Task: estimate the r²SCAN+rVV10 result for RbH2SeI (Pmma).
Answer: shortest H–Se bond length 1.48 Å, shortest H–I bond length 2.74 Å and shortest Rb–I bond length 3.66 Å

Q: What does r2SCAN meta-GGA give for MnPt4Cu4 (I4/mmm)?
A: The shortest Mn–Pt bond length is 2.58 Å and the shortest Pt–Cu bond length is 2.64 Å.

Q: What does r2SCAN meta-GGA give for F6 Na1 Pt1 (R-3, #148)?
A: The shortest Pt–F bond length is 1.90 Å and the shortest Na–F bond length is 2.29 Å.

Q: What does r2SCAN meta-GGA give for La3RuCu (C2/m)?
A: The nearest-neighbour spacing d(Cu–Cu) is 2.39 Å, the shortest La–Ru bond length is 2.80 Å and the shortest La–Cu bond length is 2.99 Å.

Q: What does r2SCAN meta-GGA give for Ba1 Ga1 Pt3 Si1 (Cmcm, #63)?
A: The shortest Pt–Si bond length is 2.32 Å, the shortest Pt–Ga bond length is 2.47 Å and the shortest Ba–Pt bond length is 2.92 Å.

Task: estimate the r²SCAN+rVV10 result for C7H7MgNO6 (C2/c).
Answer: shortest H–O bond length 0.98 Å, shortest H–C bond length 1.08 Å, shortest C–O bond length 1.26 Å, shortest N–C bond length 1.34 Å, nearest-neighbour spacing d(C–C) 1.39 Å and shortest Mg–O bond length 2.02 Å

Task: estimate the r2SCAN meta-GGA result for Al1 B1 Fe1 (Pmma, #51).
Answer: nearest-neighbour spacing d(B–B) 1.74 Å, shortest Fe–B bond length 2.13 Å and shortest Al–B bond length 2.29 Å

Task: estimate the r²SCAN+rVV10 result for Ag3 Cs1 K2 P2 (R-3m, #166).
Answer: shortest Ag–P bond length 2.45 Å, shortest K–P bond length 3.32 Å and shortest Cs–K bond length 3.77 Å

Task: estimate the r2SCAN meta-GGA result for N16 Zr15 (P-1, #2).
Answer: shortest Zr–N bond length 2.22 Å

Q: What does r2SCAN meta-GGA give for dhcp Y?
A: The nearest-neighbour spacing d(Y–Y) is 3.62 Å.

Q: What does r2SCAN meta-GGA give for Co3 Ni8 (C2/m, #12)?
A: The nearest-neighbour spacing d(Ni–Ni) is 2.43 Å, the nearest-neighbour spacing d(Co–Co) is 2.44 Å and the shortest Co–Ni bond length is 2.45 Å.

Task: estimate the r2SCAN meta-GGA result for BaAlSi (P-6m2).
Answer: shortest Al–Si bond length 2.49 Å and shortest Ba–Al bond length 3.59 Å

Q: What does r2SCAN meta-GGA give for Au1 Pt1 Ti1 (P4/nmm, #129)?
A: The shortest Ti–Pt bond length is 2.67 Å and the shortest Pt–Au bond length is 2.74 Å.

Q: What does r2SCAN meta-GGA give for Ni1 Pd2 Zn3 (P4/mmm, #123)?
A: The shortest Ni–Zn bond length is 2.49 Å and the shortest Pd–Zn bond length is 2.63 Å.

Q: What does r2SCAN meta-GGA give for Mn2VGa (Fm-3m)?
A: The shortest Mn–Ga bond length is 2.62 Å and the shortest Mn–V bond length is 2.62 Å.

Task: estimate the r2SCAN meta-GGA result for Ge2 K1 O6 Tl1 (C2/c, #15).
Answer: shortest Ge–O bond length 1.72 Å, shortest Tl–O bond length 2.19 Å and shortest K–O bond length 2.74 Å